DFT results

r2SCAN predicts that Tl2RhF8 (space group C2/m, no. 12) has an unscreened Drude plasma energy of 1.87 eV, a lowest unscreened intraband plasma energy over electric-field directions of 1.55 eV, an onset of interband transitions of 0.38 eV, a solar absorptance of an opaque sample of 81 %, a daylight transmittance of a 10 nm film of 75 % and a width of the photon-energy range with hyperbolic dispersion of 0.00 eV. r2SCAN predicts that Ti2RhGa (space group F-43m, no. 216) has an unscreened Drude plasma energy of 2.61 eV, a lowest-energy plasmon of 14.80 eV, a solar absorptance of an opaque sample of 47 %, a daylight transmittance of a 10 nm film of 13 % and an average interband contribution to Im(ε) in the 800–2500 nm range of 13.